With RPBE on rescaled r2SCAN geometries, we obtain for the Ti_Ru + H_i defect complex in ruthenium metal [P63/mmc, hexagonal] (96-atom host supercell) (remark: not checked against measurements) a binding energy (most stable structure identified, positive for attraction and negative for repulsion) of 0.152 eV.